DFT results

Calculations on the Σ3 (552)/(112)[1-10] asymmetric tilt grain boundary in bcc Nb with r2SCAN yield a shortest Nb–Nb interatomic distance of 2.45 Å.